monoclinic HfO2, C at an interstitial site, M_tot = 1 μ_B at q = -3, M_tot = 0 μ_B at q = -4, metastable state at q = -3 by r2SCAN (remark: one charge is never the lowest (negative U); the same atoms are lower as another defect; the host also self-traps holes; from an extrapolated curve; such barriers missed their lab check, and real ones can be far lower) -> classical thermal barrier for hole capture from the 1D configuration-coordinate model, starting charge state -4 1.47 eV